Al1 As1 Ga1 In2 P3 (space group Cm, No. 8), +0.5% biaxial strain in the (010) plane | DFT-PBEsol | mean atomic volume: 23.5 Å³/atom
K2 Rb1 Sc3 Se6 (space group Cm, No. 8) | DFT-r2SCAN (remark: without LO-TO splitting) | top zone-centre optical mode: 282 1/cm
C1 Hf1 Nb1 (space group Fmmm, No. 69) | DFT-r2SCAN | resistivity ρ at 300 K: 26.9 micro-ohm cm
LaAuSO2 (space group P21) | DFT-HSE06 | lowest optical phonon frequency at Γ (imaginary shown as negative): 51.31 1/cm
Au3 Br3 Cs3 K1 Rb2 (space group Cm, No. 8) | DFT-PBEsol (remark: doubtful) | hole conductivity effective mass (directional harmonic mean): 4.674 m0
V6Mo (space group R-3) | DFT-PBEsol | mean atomic volume: 13.3 Å³/atom
Ge1 Pb2 Sn1 (space group P3m1, No. 156), -2.4% biaxial strain in the (0001) plane | DFT-r2SCAN (remark: without LO-TO splitting) | top zone-centre optical mode: 187 1/cm
Ge1 In2 Mg1 O6 (space group R3̄, No. 148) | SevenNet-l3i5 (machine-learned potential) | lowest optical phonon frequency at Γ (imaginary shown as negative): 107.9 1/cm
Co2 Fe1 N1 Pd1 (space group P4/mmm, No. 123), +2.25% shear strain between [110] and [001] | DFT-PBEsol (remark: without LO-TO splitting) | top zone-centre optical mode: 618 1/cm
K1 Na1 S1 (space group P6₃/mmc, No. 194) | MN15-L | calculated minimum direct band gap: 2.716 eV
Ge1 In3 La2 (space group Pmm2, No. 25) | DFT-PBEsol | mean atomic volume: 26.6 Å³/atom
Nb3 S8 Ta1 (space group R3m, No. 160) | rVV10 | mean atomic volume: 20.0 Å³/atom
Hg1 S2 Zn1 (space group R3m, No. 160) | DFT-HSE06 | calculated minimum direct band gap: 1.423 eV
kotulskite (palladium monotelluride) (space group P6₃/mmc, No. 194), +1.2% uniaxial strain along [1-100] | DFT-HSE06 | lowest optical phonon frequency at Γ (imaginary shown as negative): 72.90 1/cm
Al1 Na1 S2 (space group P4̄m2, No. 115) | DFT-PBEsol | lowest optical phonon frequency at Γ (imaginary shown as negative): 98.53 1/cm | ε_∞ (isotropic average): 3.998 | polarization-averaged long-wavelength refractive index: 2.000 | birefringence (n_e − n_o): -0.158
As1 Cd1 N1 Si1 (space group I2₁2₁2₁, No. 24) | DFT (LDA) | average DOS within approximately ±0.4 eV of the Fermi level: 0.086 states/eV per atom